1. initially clean Au(111) after adsorption of 1.1 F atoms per nm², reaction HF(g) → F(surface) + 1/2 H2(g), periodic surface cell, 0.87 nm² in area: RPBE//r2SCAN+rVV10 (remark: r2SCAN+rVV10 missed its lab check) average ΔE of reaction over the coverage range from zero to the present coverage 1.33 eV